Calculated properties

[r2SCAN] TiW4 in R-3m, No. 166: formation energy from the elements = -0.1 eV atom⁻¹
[PBEsol] ScTiRu2 in P4/mmm, (212) surface: WF = 3.8 eV
[r2SCAN] LiCuBe6Al in P3m1, No. 156: formation energy from the elements = -0.1 eV atom⁻¹
[HSE06] chalcopyrite ZnSiSb2: net magnetic moment μ = 0.0 Bohr magnetons per atom
[strained cells' levels (r²SCAN, without spin-orbit coupling)] Nb2Co2InBi in I-42d, No. 122, temperature: 900, bands: hse06, carriers: electrons, doping: 19: conduction-band deformation potential = 0.2 eV
[r²SCAN+U] Ba2ZnNpO6 in Fm-3m, No. 225: mass per unit volume = 7.65 g/cm³, E_hull (compound itself excluded from the hull) = -8 meV per atom
[Boltzmann equation in r²SCAN, with Si's mass set to 72.6] Ge2SiO6 in P42/mnm, No. 136, temperature: 300, grain: 20, mass of: Si, mass: 72.6: relative coherence contribution to the lattice thermal conductivity at 300 K (BTE, r2SCAN, one element's mass changed) = 2.28 %, 4-phonon to total scattering rate ratio τ_4ph⁻¹/τ_tot⁻¹ for heat-carrying modes with one element's mass rescaled (phonon BTE, r2SCAN, 300 K) = 2.2 %, phonon mean free path at 50% cumulative lattice thermal conductivity at 300 K (BTE, r2SCAN, one element's mass changed) = 83.6 nm, a-axis lattice thermal conductivity κ_lat at 300 K with mass substitution on one element (r2SCAN, phonon BTE) = 37.20 W/(m K), b-direction κ_ph at 300 K from the Peierls–Boltzmann equation at the r²SCAN level, with one element assigned a different atomic mass = 37.20 W/(m K), phonon thermal conductivity in the c direction at 300 K from the BTE with r2SCAN force constants and one element assigned a different mass = 54.35 W/(m K)
[r2SCAN] FeCoSi2 in P21, No. 4: mass per unit volume = 6.63 g/cm³, E_hull (compound itself excluded from the hull) = -12 meV per atom, cohesive energy per atom = 5.08 eV atom⁻¹, DOS(E_F) = 0.14 per eV per atom
[r2SCAN] BaCa2Zn4ON4 in R-3m, No. 166: shear modulus = 80 GPa, Young's modulus of elasticity = 196 GPa
[r2SCAN] Hf4Si3AsTe4 in Pmm2: compression modulus = 40 GPa
[r2SCAN] MgThSe3 in Cmcm: formation energy from the elements = -1.8 eV atom⁻¹
[r2SCAN] InZr4N3 in P63/mmc, No. 194: shear modulus = 112 GPa, Young's modulus of elasticity = 280 GPa
[r²SCAN+rVV10] KInTe2 in P3m1: formation energy from the elements = -0.6 eV atom⁻¹
[r²SCAN+U+rVV10] Ni2GeO4 in Fd-3m: average volume per atom = 10 Å³/atom
[r2SCAN] NiBe in Pm-3m: average volume per atom = 9 Å³/atom
[r²SCAN+rVV10] Sn3TeS5 in I212121, No. 24: net magnetic moment μ = 0.0 Bohr magnetons per atom